DFT results

AM05 predicts that YCd4PO4 [P4/mmm] has a N(E_F) of 0.019 states/eV per atom.

GGA-PBE gives MoReTe4 [P-6m2] a N(E_F) of 0.510 states/eV per atom, a spin polarization ratio near the Fermi energy of 61.13 % and a largest local spin magnetic moment μ_spin of 0.757 Bohr magnetons.

rVV10 gives NbSiC2 [P63mc] (at 16 GPa) a N(E_F) of 0.448 states/eV per atom.

GGA-PBE predicts that rock-salt HfC [Fm-3m] has a N(E_F) of 0.139 states/eV per atom.